Calculations on the (11-20) surface of MgLa2MnO6 (R-3) (5.5 Å film) with r2SCAN+rVV10 yield an IP of 5.83 eV.
With PET-OMat-S (machine-learned potential), we obtain for a (110)-oriented surface of Co1 In1 Ti2 (C2/m) (9.0 Å thick) a surface energy σ of 1.53 J m⁻².